Simulation summary

Crystal & Case & Functional & Remark & log10 of the forward rate constant in s⁻¹ at 200 °C & log10 of the forward rate constant in s⁻¹ at 300 °C & log10 of the forward rate constant in s⁻¹ at 400 °C & log10 k_b (s⁻¹ per site, unit coverages) at 300 °C & log10 of the unblocked reaction probability per gas-surface encounter at 300 °C (no blocking by the layer) \\
\hline
RuO4(a) → RuO3(a) + O(a) on the Ru(0001) surface with a preadsorbed oxygen density of 9.8 atoms/nm² & 1.02 nm² of surface per periodic cell & harmonic transition-state theory on rev-vdW-DF2 & this method missed its lab check on clean surfaces' barriers; the saddle has no imaginary mode on a rigid slab; the layer rearranges into a higher form than its reference, and a lower one may exist & 11.1 & 11.3 & 11.5 & 2.9 & 0.0 \\